Simulation summary

formula & symmetry & case & theory & remark & result & observed \\
\hline
ZrSi3 & I4/mmm & on the lattice of ZrGa3 & DFT (PBE) & - & lowest zone-centre optic mode frequency (negative when imaginary) 28.54 cm⁻¹ & - \\
monoclinic aluminum tin oxide (Al$_{2}$Sn$_{2}$O$_{7}$) & C2/m & - & MACE-MPA-0 (machine-learned potential) & - & lowest zone-centre optic mode frequency (negative when imaginary) -169.1 cm⁻¹ & - \\
BaPbZr2O6 & Amm2 & - & DFT (PBE) & - & lowest zone-centre optic mode frequency (negative when imaginary) -33.73 cm⁻¹; one-third of the trace of the high-frequency dielectric tensor 5.409 & - \\
orthorhombic ordered Ta$_{0.5}$Nb$_{0.5}$P & Imm2 & +1% biaxial strain in the (010) plane & DFT-LDA & - & lowest zone-centre optic mode frequency (negative when imaginary) 160.8 cm⁻¹ & - \\
AlYO3 & P3m1 & at 4 GPa & DFT (PBEsol) & - & lowest zone-centre optic mode frequency (negative when imaginary) 149.8 cm⁻¹ & - \\
monoclinic ordered AlP$_{0.5}$As$_{0.5}$ & Pm & on the lattice of Ga2PAs & PET-OMat-S (machine-learned potential) & - & lowest zone-centre optic mode frequency (negative when imaginary) 69.54 cm⁻¹ & - \\
trigonal ordered Si$_{0.5}$Ge$_{0.5}$ & P$\bar{3}$m1 & +1.2% biaxial strain in the (0001) plane & Tersoff (force field) & - & lowest zone-centre optic mode frequency (negative when imaginary) 84.30 cm⁻¹ & - \\
orthorhombic hafnium niobium titanium silicide (HfNbTi$_{2}$Si$_{4}$) & Pmm2 & - & PET-MAD-S 1.6 (machine-learned potential) & - & lowest zone-centre optic mode frequency (negative when imaginary) -51.91 cm⁻¹ & - \\
orthorhombic barium calcium titanium oxide (BaCaTi$_{2}$O$_{6}$) & Pmm2 & - & DFT (PBE) & - & lowest zone-centre optic mode frequency (negative when imaginary) 113.3 cm⁻¹; one-third of the trace of the high-frequency dielectric tensor 5.363; polarization-averaged long-wavelength refractive index 2.316 & - \\
hexagonal intermetallic Cu$_{4}$InBi & P$\bar{6}$m2 & - & PET-OMat-S (machine-learned potential) & - & lowest zone-centre optic mode frequency (negative when imaginary) -51.64 cm⁻¹ & - \\
tetragonal lead calcium zirconium oxide (PbCaZr$_{2}$O$_{6}$) & P4/mmm & - & SevenNet-0 (machine-learned potential) & - & lowest zone-centre optic mode frequency (negative when imaginary) -157.2 cm⁻¹ & - \\
rhombohedral Al$_{3}$As$_{3}$In$_{2}$P$_{2}$ & R3m & at 8 GPa & r2SCAN meta-GGA & - & lowest zone-centre optic mode frequency (negative when imaginary) 34.68 cm⁻¹ & - \\
ordered GeS$_{0.5}$Se$_{0.5}$ & - & freestanding sheet, +4% uniaxial strain along a shortest lattice vector & CHGNet 0.3.0 (machine-learned potential) & doubtful: it relaxed to a cell whose proportions differ from the given one's by over 8% & lowest zone-centre optic mode frequency (negative when imaginary) 18.66 cm⁻¹ & - \\
CdSiN2 & R3m & +1% biaxial strain in the (0001) plane, other dimensions held & PET-MAD-S 1.6 (machine-learned potential) & - & lowest zone-centre optic mode frequency (negative when imaginary) 128.1 cm⁻¹ & - \\
rhombohedral yttrium indium nitride (YInN$_{2}$) & R$\bar{3}$m & - & MACE-MPA-0 (machine-learned potential) & - & lowest zone-centre optic mode frequency (negative when imaginary) 90.14 cm⁻¹ & - \\
tetragonal CaCu$_{2}$O$_{8}$Sb$_{2}$Sr$_{2}$ & I4/mmm & - & PBE+D3(BJ) & - & lowest zone-centre optic mode frequency (negative when imaginary) -289.6 cm⁻¹ & - \\
GaBP2 & R3m & - & PBEsol+D3(BJ) & - & lowest zone-centre optic mode frequency (negative when imaginary) 114.5 cm⁻¹ & - \\
rhombohedral hafnium titanium vanadium nitride (HfTi$_{2}$V$_{2}$N$_{5}$) & R$\bar{3}$m & - & GFN1-xTB (tight binding) & doubtful: it relaxed to a cell whose proportions differ from the given one's by over 8% & lowest zone-centre optic mode frequency (negative when imaginary) 83.38 cm⁻¹ & - \\
tetragonal Ba$_{2}$AlTaO$_{6}$ (barium aluminum tantalate) & P4/mmm & - & MACE-MPA-0 (machine-learned potential) & - & lowest zone-centre optic mode frequency (negative when imaginary) 56.82 cm⁻¹ & - \\
trigonal AsHfI & P3m1 & -2% biaxial strain in the (0001) plane & PBE+D3(BJ) & - & lowest zone-centre optic mode frequency (negative when imaginary) 78.03 cm⁻¹; one-third of the trace of the high-frequency dielectric tensor 13.18 & - \\
orthorhombic intermetallic Au$_{3}$Ga$_{3}$Bi$_{2}$ & Pmm2 & - & PET-OMAD-S (machine-learned potential) & - & lowest zone-centre optic mode frequency (negative when imaginary) 22.67 cm⁻¹ & - \\
trigonal ordered In$_{0.5}$Ga$_{0.5}$Sb & P3m1 & -3% biaxial strain in the (10-10) plane & DFT-LDA & - & lowest zone-centre optic mode frequency (negative when imaginary) 23.19 cm⁻¹ & - \\
SnNb3Ge4 & Pmm2 & - & MACE-MPA-0 (machine-learned potential) & - & lowest zone-centre optic mode frequency (negative when imaginary) -83.47 cm⁻¹ & - \\
rhombohedral MgTiO$_{3}$ (magnesium titanium trioxide) & R$\bar{3}$ & on the lattice of CdTiO3 & r2SCAN meta-GGA & - & lowest zone-centre optic mode frequency (negative when imaginary) 145.4 cm⁻¹; one-third of the trace of the high-frequency dielectric tensor 4.296; polarization-averaged long-wavelength refractive index 2.073; optical birefringence (extraordinary minus ordinary) -0.267 & unstrained MgTiO3 (geikielite (hexagonal), R-3): refractive index 2.19 (mean index) \\
hexagonal ordered Na$_{0.75}$Li$_{0.25}$S & P$\bar{6}$m2 & -1% uniaxial strain along [0001] & DFT (PBEsol) & - & lowest zone-centre optic mode frequency (negative when imaginary) -59.76 cm⁻¹ & - \\
rhombohedral silver sodium fluoride (AgNaF$_{2}$) & R$\bar{3}$m & - & PET-MAD-S 1.6 (machine-learned potential) & - & lowest zone-centre optic mode frequency (negative when imaginary) 82.33 cm⁻¹ & - \\
tetragonal hafnium(IV) oxide & - & +1.5% uniaxial strain along [100] & PET-OMAD-S (machine-learned potential) & - & lowest zone-centre optic mode frequency (negative when imaginary) 26.07 cm⁻¹ & - \\
monoclinic La$_{2}$Si$_{2}$O$_{7}$ (lanthanum pyrosilicate) & P2$_{1}$/m & +1.5% biaxial strain in the (001) plane & DFT (PBEsol) & - & lowest zone-centre optic mode frequency (negative when imaginary) 58.67 cm⁻¹; one-third of the trace of the high-frequency dielectric tensor 3.371; polarization-averaged long-wavelength refractive index 1.836 & unstrained La2Si2O7 (phase not stated): refractive index 1.752 (at 589 nm, least principal value) \\
high quartz (silicon(IV) oxide) & - & +1.6% biaxial strain in the (0001) plane & PET-MAD-S 1.6 (machine-learned potential) & - & lowest zone-centre optic mode frequency (negative when imaginary) -53.20 cm⁻¹ & - \\
hexagonal intermetallic RhCo & P$\bar{6}$m2 & - & MACE-MPA-0 (machine-learned potential) & - & lowest zone-centre optic mode frequency (negative when imaginary) 157.1 cm⁻¹ & - \\
monoclinic As$_{3}$Ga$_{7}$Sb$_{4}$ & Cm & - & PET-OMAD-S (machine-learned potential) & - & lowest zone-centre optic mode frequency (negative when imaginary) 46.20 cm⁻¹ & - \\
rhombohedral thallium yttrium sulfide (TlYS$_{2}$) & R$\bar{3}$m & on the lattice of TlBiS2 & DFT (PBEsol) & - & lowest zone-centre optic mode frequency (negative when imaginary) 46.90 cm⁻¹ & - \\